Simulation summary

| compound | symmetry | case | theory | remark | result |
|---|---|---|---|---|---|
| elementary step SiBr<sub>2</sub>I<sub>2</sub>* → SiBrI<sub>2</sub>* + Br* over the silicon-terminated (021) facet of C49-phase TiSi<sub>2</sub> (axis convention a < c < b) | - | - | harmonic transition-state theory on RPBE//rev-vdW-DF2 | the surface itself rearranges; an adsorbate has partly split; the path may rise further; only an estimate, as no saddle converged | log10 of the backward rate constant in s⁻¹ (300 °C, per site at unit coverages) 4.8 |
| nitrogen substituting for oxygen in amorphous indium gallium zinc oxide (In:Ga:Zn = 1:2:1) | - | at an O site originally bonded to Ga at 1.84 Å, Zn at 1.88 Å, Ga at 1.88 Å | HSE06 | a learned potential made the glass; not checked against measurements, and a related check on crystals missed; a single hole may be bound too weakly; one site in one model; may include the glass's own relaxation | effective correlation energy U -0.62 eV |
| orthorhombic Pd<sub>5</sub>Al<sub>3</sub> | Pbam | geometry optimized at the r²SCAN level, axis convention c < a < b | PBEsol + Boltzmann transport with a constant relaxation time | the same calculation in r2SCAN missed its lab check on Hall coefficients for a constant mean free path; a component's sign depends on the scattering that is assumed | ordinary weak-field Hall coefficient at 295 K (negative if electron-like) (field along a) 0.168 ×10⁻¹⁰ m³/C; ordinary weak-field Hall coefficient at 295 K (negative if electron-like) (field along b) -1.27 ×10⁻¹⁰ m³/C; ordinary weak-field Hall coefficient at 295 K (negative if electron-like) (field along c) -3.48 ×10⁻¹⁰ m³/C; ordinary weak-field Hall coefficient at 295 K (negative if electron-like) (averaged over directions) -1.53 ×10⁻¹⁰ m³/C |
| α-cristobalite SiO2(101) with 4.9 single silanols per nm² | - | Hf atom (in C7H11HfO2; bonded to 2 O and 5 C, and to O of the surface) of the adsorbed product of the step O-Hf(MeCp)2(OMe)* + H2O → O-Hf(MeCp)(OH)(OMe)* + MeCpH (earlier: Hf(MeCp)2Me(OMe) binds at O-H and loses Me as CH4), coverage 0.61 per nm² | r2SCAN+rVV10 | the product may have lower forms | shortest bond length Hf-O 1.94 Å; longest bond length Hf-O 1.95 Å; shortest bond length Hf-C 2.48 Å; longest bond length Hf-C 2.54 Å; bond length Hf-O (to the surface) 1.94 Å; height above the adsorbate-free surface's top heavy atom 1.7 Å |
| amorphous TiO<sub>2</sub> with 4.1 OH/nm² | - | reaction BuPO3H2 → O2P(OH)Bu* + H* (by O-H scission; BuPO3H2 = butylphosphonic acid), 1.46 nm² periodic slab model | rev-vdW-DF2//r2SCAN+rVV10 | not checked against measurements; one patch of a glass that a learned potential made | reaction energy (from the separated reactants to the adsorbed products) -2.07 eV |
| amorphous InGaZnO<sub>4</sub> cooled from the melt at 3 K/ps | - | interstitial H (charge 0; as H on metal; nearest metals Zn at 1.8 Å, Zn at 1.9 Å, In at 2.5 Å, Ga at 2.8 Å and Zn at 3.4 Å) | HSE06 on r2SCAN geometries | not checked against measurements; a learned potential made the glass; the structure isn't a minimum in HSE06; this form is never the stable one in HSE06 | standard deviation of the whole ESR pattern from In, Ga and H hyperfine splittings 19.9 mT; standard deviation of the whole ESR pattern from In, Ga and H hyperfine splittings (without the nucleus that adds most) 10.8 mT; participation ratio of the spin (as a share of a cell of about 170 atoms) 0.040 |
| the reaction CCHCHCHC(C)O* → CCHCHCC(C)O* + H* on Ir(211) | - | - | RPBE//rev-vdW-DF2 | not checked against measurements | reaction energy (each species adsorbed separately) -0.26 eV |
| rutile SnO<sub>2</sub> | P4<sub>2</sub>/mnm | vanadium incorporated on the tin sublattice, defect charge of +1 | r2SCAN | - | displacement of V from the lattice site 0.00 Å |